DFT results

substitutional fluorine impurity (F_O) in low-density (4.75 g cm⁻³) amorphous InGaZnO₄, at an O site originally bonded to Ga at 1.88 Å, Zn at 2.01 Å, In at 2.26 Å, In at 2.45 Å by r2SCAN meta-GGA (remark: a learned potential made the glass; not checked against measurements; one site in one model; includes a lasting rearrangement of the glass) → Fermi level, counted upwards from the conduction band minimum, at which the ion takes two electrons and parts into a neutral O vacancy and a distant ion (charge +1) 0.71 eV